DFT results

| crystal | system | method | remark | equilibrium defect charge state across the full band gap of Si0.75Ge0.25 [e] |
|---|---|---|---|---|
| N on Si's site with added H near the interface of SiO2 on Si0.75Ge0.25(001) strained to Si | 8.1 Å into the Si0.75Ge0.25 from interface 1 | r2SCAN meta-GGA | one site in one model; shallow levels aren't counted; the passivant doesn't stay bonded at the defect | 0.00 |